DFT results

- 2H-WS2 (P63/mmc), neutral W vacancy, under +2.4% of biaxial strain in the (0001) plane, 24-atom cell: PBE+D3(BJ) mean outward shift of the defect site's first shell of neighbours 0.030 Å, largest shift of a host atom 0.084 Å
- ordered Ta₀.₂₅Nb₀.₇₅Sb (Pmm2, orthorhombic), neutral tantalum vacancy (V_Ta), 32-atom cell: DFT-PBE mean outward shift of the defect site's first shell of neighbours -0.109 Å, largest shift of a host atom 0.132 Å
- In₃La (Pm3̄m, cubic), neutral indium vacancy (V_In), 32-atom cell: DFT-r2SCAN mean outward shift of the defect site's first shell of neighbours -0.021 Å, largest shift of a host atom 0.039 Å
- Be₂SiGeAs₄ (I4̄, tetragonal), neutral antisite germanium on the beryllium sublattice (Ge_Be) (site 2 of 2), 32-atom cell: DFT-PBE mean outward shift of the defect site's first shell of neighbours 0.232 Å, largest shift of a host atom 0.232 Å
- Fe (I4/mmm, tetragonal), neutral single vacancy (V_Fe), under -1% of biaxial strain in the (001) plane, 32-atom cell: DFT-PBE mean outward shift of the defect site's first shell of neighbours -0.022 Å, largest shift of a host atom 0.057 Å
- Al₂Ru (I4/mmm, tetragonal), neutral ruthenium vacancy (V_Ru), under -0.5% of biaxial strain in the (001) plane, 27-atom cell: DFT-PBEsol mean outward shift of the defect site's first shell of neighbours -0.028 Å, largest shift of a host atom 0.075 Å
- InLiTe₂ (P3m1, trigonal), neutral tellurium vacancy (V_Te) (next to 1 In and 3 Li), 36-atom cell: DFT-PBEsol mean outward shift of the defect site's first shell of neighbours -0.268 Å, largest shift of a host atom 0.665 Å
- InAgAu₃ (P3m1, trigonal), neutral silver vacancy (V_Ag), 30-atom cell: DFT (LDA) mean outward shift of the defect site's first shell of neighbours -0.053 Å, largest shift of a host atom 0.232 Å
- CdInAlO4 (Imma), neutral Cd-on-In antisite, 28-atom cell: DFT-PBE mean outward shift of the defect site's first shell of neighbours 0.071 Å, largest shift of a host atom 0.086 Å
- Zn₂MgO₃ (I4̄m2, tetragonal), neutral oxygen vacancy (V_O) (next to 4 Zn), under -2.4% of biaxial strain in the (001) plane, 30-atom cell: DFT-PBEsol mean outward shift of the defect site's first shell of neighbours -0.230 Å, largest shift of a host atom 0.231 Å
- Li3TaO4 (Pmn21), neutral Li-on-Ta antisite, 32-atom cell: DFT-PBEsol mean outward shift of the defect site's first shell of neighbours -0.214 Å, largest shift of a host atom 0.717 Å
- rutile GeO2 (P42/mnm), neutral O vacancy, under -2% of biaxial strain in the (001) plane, 24-atom cell: DFT-PBEsol mean outward shift of the defect site's first shell of neighbours -0.170 Å, largest shift of a host atom 0.592 Å